Calculated properties

1. Al1 Ga2 In1 P4 (space group P-4m2), neutral Al-on-In antisite, cell size N_atoms = 32: HSE06@PBE computed widest gap in the density of states around E_F 2.211 eV, computed HOMO-LUMO energy gap ΔE_HL 2.211 eV
2. S3 Sc2 (space group C2/m), Br replacing S (site 1 of 2), 1-in-18 replacement: optB88-vdW (remark: doubtful: it includes the strain energy of another functional's geometry) ΔE_sub 0.15 eV